Computed values

With DFT (PBEsol), we obtain for neutral He in an interstitial position in ReO3-type aluminium fluoride (64-site supercell, μ_Al at the Al-rich limit) an E$_{form}$ of 0.19 eV.